binary-encounter-Bethe (BEB) theory on G0W0 levels//ωB97X-D3(BJ) gives gaseous GeOI (name: iodooxogermanium) (remark: not checked against measurements) an electron-impact ionization rate constant (Maxwellian EEDF, T<sub>e</sub> = 2 eV) of 3.6e-16 m³/s, an electron-impact ionization rate constant (Maxwellian EEDF, T<sub>e</sub> = 3 eV) of 2.9e-15 m³/s, an electron-impact ionization rate constant (Maxwellian EEDF, T<sub>e</sub> = 5 eV) of 1.7e-14 m³/s and an electron-impact ionization rate constant (Maxwellian EEDF, T<sub>e</sub> = 10 eV) of 8.2e-14 m³/s.
binary-encounter-Bethe (BEB) theory on G0W0 levels//ωB97X-D3(BJ) gives gaseous GeH3Me (name: methylgermane) (remark: not checked against measurements) an electron-impact ionization rate constant (Maxwellian EEDF, T<sub>e</sub> = 2 eV) of 1.5e-16 m³/s, an electron-impact ionization rate constant (Maxwellian EEDF, T<sub>e</sub> = 3 eV) of 1.5e-15 m³/s, an electron-impact ionization rate constant (Maxwellian EEDF, T<sub>e</sub> = 5 eV) of 1.1e-14 m³/s and an electron-impact ionization rate constant (Maxwellian EEDF, T<sub>e</sub> = 10 eV) of 5.9e-14 m³/s.
binary-encounter-Bethe (BEB) theory on G0W0 levels//ωB97X-D3(BJ) predicts that gaseous BClI (name: chloroiodoboron) (remark: not checked against measurements) has an electron-impact ionization rate constant (Maxwellian EEDF, T<sub>e</sub> = 2 eV) of 4.6e-16 m³/s, an electron-impact ionization rate constant (Maxwellian EEDF, T<sub>e</sub> = 3 eV) of 3.3e-15 m³/s, an electron-impact ionization rate constant (Maxwellian EEDF, T<sub>e</sub> = 5 eV) of 1.9e-14 m³/s and an electron-impact ionization rate constant (Maxwellian EEDF, T<sub>e</sub> = 10 eV) of 8.8e-14 m³/s.
binary-encounter-Bethe (BEB) theory on G0W0 levels//ωB97X-D3(BJ) gives gaseous BHBr (name: bromohydridoboron) (remark: not checked against measurements) an electron-impact ionization rate constant (Maxwellian EEDF, T<sub>e</sub> = 2 eV) of 2.5e-16 m³/s, an electron-impact ionization rate constant (Maxwellian EEDF, T<sub>e</sub> = 3 eV) of 1.9e-15 m³/s, an electron-impact ionization rate constant (Maxwellian EEDF, T<sub>e</sub> = 5 eV) of 1.1e-14 m³/s and an electron-impact ionization rate constant (Maxwellian EEDF, T<sub>e</sub> = 10 eV) of 5.3e-14 m³/s.
binary-encounter-Bethe (BEB) theory on G0W0 levels//ωB97X-D3(BJ) predicts that gaseous SiF3(iPr-amd) (name: (N,N'-diisopropylacetamidinato)trifluorosilane) (remark: not checked against measurements) has an electron-impact ionization rate constant (Maxwellian EEDF, T<sub>e</sub> = 2 eV) of 4.2e-16 m³/s, an electron-impact ionization rate constant (Maxwellian EEDF, T<sub>e</sub> = 3 eV) of 4e-15 m³/s, an electron-impact ionization rate constant (Maxwellian EEDF, T<sub>e</sub> = 5 eV) of 3e-14 m³/s and an electron-impact ionization rate constant (Maxwellian EEDF, T<sub>e</sub> = 10 eV) of 1.8e-13 m³/s.
binary-encounter-Bethe (BEB) theory on G0W0 levels//ωB97X-D3(BJ) predicts that gaseous Si(SiMe3)F2 (name: difluoro(trimethylsilyl)silicon) (remark: not checked against measurements) has an electron-impact ionization rate constant (Maxwellian EEDF, T<sub>e</sub> = 2 eV) of 4.3e-16 m³/s, an electron-impact ionization rate constant (Maxwellian EEDF, T<sub>e</sub> = 3 eV) of 3.3e-15 m³/s, an electron-impact ionization rate constant (Maxwellian EEDF, T<sub>e</sub> = 5 eV) of 2.2e-14 m³/s and an electron-impact ionization rate constant (Maxwellian EEDF, T<sub>e</sub> = 10 eV) of 1.2e-13 m³/s.
binary-encounter-Bethe (BEB) theory on G0W0 levels//ωB97X-D3(BJ) gives gaseous Ta(NtBu)(NH2)2 (name: diamido(tert-butylimido)tantalum) (remark: not checked against measurements) an electron-impact ionization rate constant (Maxwellian EEDF, T<sub>e</sub> = 2 eV) of 1.4e-15 m³/s, an electron-impact ionization rate constant (Maxwellian EEDF, T<sub>e</sub> = 3 eV) of 8.6e-15 m³/s, an electron-impact ionization rate constant (Maxwellian EEDF, T<sub>e</sub> = 5 eV) of 4.5e-14 m³/s and an electron-impact ionization rate constant (Maxwellian EEDF, T<sub>e</sub> = 10 eV) of 2e-13 m³/s.
binary-encounter-Bethe (BEB) theory on G0W0 levels//ωB97X-D3(BJ) gives gaseous CoCp(chd) (name: (1,3-cyclohexadiene)(cyclopentadienyl)cobalt) (remark: not checked against measurements) an electron-impact ionization rate constant (Maxwellian EEDF, T<sub>e</sub> = 2 eV) of 1.5e-15 m³/s, an electron-impact ionization rate constant (Maxwellian EEDF, T<sub>e</sub> = 3 eV) of 9.3e-15 m³/s, an electron-impact ionization rate constant (Maxwellian EEDF, T<sub>e</sub> = 5 eV) of 5e-14 m³/s and an electron-impact ionization rate constant (Maxwellian EEDF, T<sub>e</sub> = 10 eV) of 2.3e-13 m³/s.
binary-encounter-Bethe (BEB) theory on Hartree-Fock orbitals with an ωB97M-V threshold predicts that gaseous Hf(OMe)4(NCMe) (name: (acetonitrile)tetramethoxohafnium) (remark: not checked against measurements) has an electron-impact ionization rate constant (Maxwellian EEDF, T<sub>e</sub> = 2 eV) of 6.9e-16 m³/s.
binary-encounter-Bethe (BEB) theory on G0W0 levels//ωB97X-D3(BJ) gives gaseous IrH2Cl2 (name: dichlorodihydridoiridium) (remark: not checked against measurements) an electron-impact ionization rate constant (Maxwellian EEDF, T<sub>e</sub> = 2 eV) of 3.7e-16 m³/s, an electron-impact ionization rate constant (Maxwellian EEDF, T<sub>e</sub> = 3 eV) of 3.1e-15 m³/s, an electron-impact ionization rate constant (Maxwellian EEDF, T<sub>e</sub> = 5 eV) of 2e-14 m³/s and an electron-impact ionization rate constant (Maxwellian EEDF, T<sub>e</sub> = 10 eV) of 1e-13 m³/s.
binary-encounter-Bethe (BEB) theory on G0W0 levels//ωB97X-D3(BJ) predicts that gaseous InH(NMe2) (name: (dimethylamido)hydridoindium) (remark: not checked against measurements) has an electron-impact ionization rate constant (Maxwellian EEDF, T<sub>e</sub> = 2 eV) of 8.3e-16 m³/s, an electron-impact ionization rate constant (Maxwellian EEDF, T<sub>e</sub> = 3 eV) of 4.8e-15 m³/s, an electron-impact ionization rate constant (Maxwellian EEDF, T<sub>e</sub> = 5 eV) of 2.4e-14 m³/s and an electron-impact ionization rate constant (Maxwellian EEDF, T<sub>e</sub> = 10 eV) of 1.1e-13 m³/s.
binary-encounter-Bethe (BEB) theory on G0W0 levels//ωB97X-D3(BJ) predicts that gaseous CoCp(N2) (name: (cyclopentadienyl)(dinitrogen)cobalt) (remark: not checked against measurements) has an electron-impact ionization rate constant (Maxwellian EEDF, T<sub>e</sub> = 2 eV) of 1e-15 m³/s, an electron-impact ionization rate constant (Maxwellian EEDF, T<sub>e</sub> = 3 eV) of 5.8e-15 m³/s, an electron-impact ionization rate constant (Maxwellian EEDF, T<sub>e</sub> = 5 eV) of 2.9e-14 m³/s and an electron-impact ionization rate constant (Maxwellian EEDF, T<sub>e</sub> = 10 eV) of 1.4e-13 m³/s.
binary-encounter-Bethe (BEB) theory on G0W0 levels//ωB97X-D3(BJ) predicts that gaseous Ni(vtms)(CO)2 (name: dicarbonyl(vinyltrimethylsilane)nickel) (remark: not checked against measurements) has an electron-impact ionization rate constant (Maxwellian EEDF, T<sub>e</sub> = 2 eV) of 8.2e-16 m³/s, an electron-impact ionization rate constant (Maxwellian EEDF, T<sub>e</sub> = 3 eV) of 5.8e-15 m³/s, an electron-impact ionization rate constant (Maxwellian EEDF, T<sub>e</sub> = 5 eV) of 3.6e-14 m³/s and an electron-impact ionization rate constant (Maxwellian EEDF, T<sub>e</sub> = 10 eV) of 1.9e-13 m³/s.
binary-encounter-Bethe (BEB) theory on G0W0 levels//ωB97X-D3(BJ) predicts that gaseous RhCp(CO)2 (name: dicarbonyl(cyclopentadienyl)rhodium) (remark: not checked against measurements) has an electron-impact ionization rate constant (Maxwellian EEDF, T<sub>e</sub> = 2 eV) of 1.1e-15 m³/s, an electron-impact ionization rate constant (Maxwellian EEDF, T<sub>e</sub> = 3 eV) of 6.6e-15 m³/s, an electron-impact ionization rate constant (Maxwellian EEDF, T<sub>e</sub> = 5 eV) of 3.6e-14 m³/s and an electron-impact ionization rate constant (Maxwellian EEDF, T<sub>e</sub> = 10 eV) of 1.7e-13 m³/s.
binary-encounter-Bethe (BEB) theory on G0W0 levels//ωB97X-D3(BJ) gives gaseous GaMe2(hmds) (name: (bis(trimethylsilyl)amido)dimethylgallium) (remark: not checked against measurements) an electron-impact ionization rate constant (Maxwellian EEDF, T<sub>e</sub> = 2 eV) of 9.2e-16 m³/s, an electron-impact ionization rate constant (Maxwellian EEDF, T<sub>e</sub> = 3 eV) of 7.7e-15 m³/s, an electron-impact ionization rate constant (Maxwellian EEDF, T<sub>e</sub> = 5 eV) of 5.2e-14 m³/s and an electron-impact ionization rate constant (Maxwellian EEDF, T<sub>e</sub> = 10 eV) of 2.7e-13 m³/s.
binary-encounter-Bethe (BEB) theory on G0W0 levels//ωB97X-D3(BJ) gives gaseous GaH(AsH3) (name: (arsine)hydridogallium) (remark: not checked against measurements) an electron-impact ionization rate constant (Maxwellian EEDF, T<sub>e</sub> = 2 eV) of 8.6e-16 m³/s, an electron-impact ionization rate constant (Maxwellian EEDF, T<sub>e</sub> = 3 eV) of 4.8e-15 m³/s, an electron-impact ionization rate constant (Maxwellian EEDF, T<sub>e</sub> = 5 eV) of 2.3e-14 m³/s and an electron-impact ionization rate constant (Maxwellian EEDF, T<sub>e</sub> = 10 eV) of 9.2e-14 m³/s.